First-principles data

CHGNet 0.3.0+D3(BJ) (machine-learned potential) predicts that RbKZnSn (space group P21/m, no. 11) ((001) biaxial strain, ε = +3.6%) (remark: doubtful: it relaxed to a cell whose proportions differ from the given one's by over 8%) has an energy relative to the unstrained cell of 1.579 meV/atom and a mean in-plane stress, positive in tension of 0.187 GPa.
vdW-DF3-opt2 predicts that Na2CsNbO4 (space group I-42m, no. 121) (ε_biax = -3% in the (001) plane, all other strains zero) has an energy relative to the unstrained cell of 13.35 meV/atom and a mean in-plane stress, positive in tension of -4.170 GPa.
HSE12s gives elemental silicon (Si) (space group Ia-3, no. 206) (shear strain of +1.8% between the [001] and [110] directions) an energy relative to the unstrained cell of 1.373 meV/atom and a shear stress of 1.377 GPa.
DFT-PBEsol predicts that ordered Sc0.25Ga0.25Al0.5N (space group Cmmm, no. 65) ((100) biaxial strain, ε = -1%) has an energy relative to the unstrained cell of 3.418 meV/atom and a mean in-plane stress, positive in tension of -5.715 GPa.
DFT (LDA) predicts that Al2GaB2P5 (space group Cm, no. 8) (under uniaxial strain of +3% in the [010] direction) has an energy relative to the unstrained cell of 7.833 meV/atom and a uniaxial stress, positive in tension of 5.086 GPa.
DFT-PBEsol gives In2GaN3 (space group P-3m1, no. 164) ((0001) biaxial strain, ε = +1%) an energy relative to the unstrained cell of 2.826 meV/atom and a mean in-plane stress, positive in tension of 4.078 GPa.
DFT-r2SCAN predicts that AlInGa2N2As2 (space group Pm) (+4.5% biaxial strain in the (001) plane, other dimensions held) has an energy relative to the unstrained cell of 51.95 meV/atom and a mean in-plane stress, positive in tension of 9.693 GPa.
DFT-HSE06 predicts that WMoPt4 (space group P4/mmm) (+2.4% uniaxial strain along [001]) (remark: doubtful) has an energy relative to the unstrained cell of 7.105 meV/atom.
DFT-PBEsol predicts that powellite (calcium molybdenum oxide) ((110) biaxial strain, ε = +3%) has an energy relative to the unstrained cell of 9.061 meV/atom and a mean in-plane stress, positive in tension of 3.657 GPa.
DFT (LDA) predicts that ordered Ga0.5Al0.5BN2 (space group Pm, no. 6) ((010) biaxial strain, ε = -1.5%) has an energy relative to the unstrained cell of 8.324 meV/atom and a mean in-plane stress, positive in tension of -10.96 GPa.
optB88-vdW gives Ba2PbF6 (space group Immm, no. 71) ((010) biaxial strain, ε = +0.8%) an energy relative to the unstrained cell of 0.799 meV/atom and a mean in-plane stress, positive in tension of 0.835 GPa.
PET-MAD-S 1.6 (machine-learned potential) predicts that Ra2LaMoO6 (space group Fm-3m) (-1% biaxial strain in the (001) plane) has an energy relative to the unstrained cell of 6.691 meV/atom and a mean in-plane stress, positive in tension of -2.970 GPa.
Hartree-Fock+SOC gives LiRhF4 (space group Cmmm) (+1.2% uniaxial strain along [010]) an energy relative to the unstrained cell of 0.150 meV/atom and a uniaxial stress, positive in tension of 0.338 GPa.
DFT-r2SCAN predicts that ordered Ge0.5SiSn0.5PbC2 (space group P1, no. 1) (under uniaxial strain of +0.5% in the [001] direction) has an energy relative to the unstrained cell of 0.275 meV/atom and a uniaxial stress, positive in tension of 1.082 GPa.
MACE-MPA-0+D3(BJ) (machine-learned potential) gives ordered Mg0.25Cd0.75O (space group P-43m, no. 215) (under uniaxial strain of +0.75% in the [110] direction) an energy relative to the unstrained cell of 0.161 meV/atom and a uniaxial stress, positive in tension of 0.447 GPa.
PBEsol+D3(BJ) predicts that LiIn2SbTe2 (space group I-4m2, no. 119) ((110) biaxial strain, ε = -1.5%) has an energy relative to the unstrained cell of 2.050 meV/atom and a mean in-plane stress, positive in tension of -0.611 GPa.
DFT-PBEsol gives cristobalite-type germanium(IV) oxide (space group P41212, no. 92) (uniaxial strain ∥ [100]: +2.25%, transverse dimensions constant) an energy relative to the unstrained cell of 0.973 meV/atom and a uniaxial stress, positive in tension of 0.929 GPa.
revTPSS predicts that CuAu-ordered CuInS2 (space group P-4m2) (-1.5% biaxial strain in the (110) plane) has an energy relative to the unstrained cell of 2.250 meV/atom and a mean in-plane stress, positive in tension of -0.933 GPa.
PET-OMAD-S (machine-learned potential) predicts that chalcopyrite cadmium germanium diarsenide (shear strain of +1.2% between the [001] and [110] directions) has an energy relative to the unstrained cell of 0.395 meV/atom and a shear stress of 0.413 GPa.
SevenNet-0 (machine-learned potential) predicts that CdAlSiN3 (space group P21, no. 4) ((100) biaxial strain, ε = +3%) has an energy relative to the unstrained cell of 21.05 meV/atom and a mean in-plane stress, positive in tension of 9.517 GPa.
r2SCAN+D3(BJ) predicts that SiN2 (space group Pa-3) (-1% uniaxial strain along [111]) has an energy relative to the unstrained cell of 2.047 meV/atom and a uniaxial stress, positive in tension of -9.113 GPa.
r2SCAN+D3(BJ) predicts that Hf2SnS4Se2 (space group P-3m1) (+1.8% shear strain between [0001] and [1-100]) has an energy relative to the unstrained cell of 0.188 meV/atom and a shear stress of 0.137 GPa.
DFT (LDA) predicts that YHBrI (space group P63mc) (+2% uniaxial strain along [0001]) has an energy relative to the unstrained cell of 0.645 meV/atom and a uniaxial stress, positive in tension of 0.515 GPa.
DFT (LDA) gives PbTe (space group P63/mmc) (-0.8% uniaxial strain along [11-20]) an energy relative to the unstrained cell of 0.136 meV/atom and a uniaxial stress, positive in tension of -0.209 GPa.
TPSS predicts that TaNiGa (space group F-43m) (+2% biaxial strain in the (001) plane, other dimensions held) has an energy relative to the unstrained cell of 14.53 meV/atom and a mean in-plane stress, positive in tension of 7.529 GPa.
r2SCAN+D3(BJ) predicts that GaGeP (space group P3m1) (+4.5% shear strain between [0001] and [11-20]) has an energy relative to the unstrained cell of 6.758 meV/atom and a shear stress of 2.306 GPa.
GFN1-xTB (tight binding) predicts that tungstenite (tungsten(IV) sulfide) (space group P63/mmc, no. 194) (under uniaxial strain of -4.5% in the [1-100] direction) (remark: doubtful: it relaxed to a cell whose proportions differ from the given one's by over 8%) has an energy relative to the unstrained cell of 23.61 meV/atom and a uniaxial stress, positive in tension of -10.24 GPa.
PET-OMAD-S+D3(BJ) (machine-learned potential) gives ordered Hg0.5Cd0.5Se0.75Te0.25 (space group Pm, no. 6) ((100) biaxial strain, ε = +1.5%) an energy relative to the unstrained cell of 3.129 meV/atom and a mean in-plane stress, positive in tension of 1.162 GPa.
DFT-PBEsol gives Mg4Se3Te (space group Cm) (+0.5% uniaxial strain along [010]) an energy relative to the unstrained cell of 0.075 meV/atom and a uniaxial stress, positive in tension of 0.187 GPa.
PET-OMat-S (machine-learned potential) predicts that BaCrNiAs2 (space group I-4m2, no. 119) ((100) biaxial strain, ε = +3.6%) has an energy relative to the unstrained cell of 18.67 meV/atom and a mean in-plane stress, positive in tension of 3.676 GPa.
GFN1-xTB (tight binding) predicts that 2H-gallium monoarsenide (ε_biax = -1.5% in the (11-20) plane, all other strains zero) has an energy relative to the unstrained cell of 4.545 meV/atom and a mean in-plane stress, positive in tension of -2.108 GPa.
DFT-PBEsol predicts that GaAl2N3 (space group Immm, no. 71) ((010) biaxial strain, ε = -0.75%) has an energy relative to the unstrained cell of 1.509 meV/atom and a mean in-plane stress, positive in tension of -3.442 GPa.